Simulation summary

DFT (r2SCAN) gives orthorhombic MoPtGe in No. 62 a solar absorptance of a flat surface of 45 %, a −ε1/ε2 at 633 nm of 0.00, a reflectance (633 nm) of 55 % and a light transmittance τv of a layer of thickness 10 nm under daylight illumination of 24 %.
DFT (r2SCAN) predicts that orthorhombic LiZn₂BO₄ in No. 62 has a formation energy from the elements of -2.07 eV atom⁻¹.
hybrid DFT (HSE06) gives Cs3Pb2I2Cl5 in I4/mmm a calculated Eg of 2.97 eV.
DFT (r2SCAN) gives monoclinic Lu(BF₄)F₂ in No. 11 a volume of 13.7 A^3/atom.